[rev-vdW-DF2] Hf2Cr3Si (P63/mmc): calculated band gap = 0.00 eV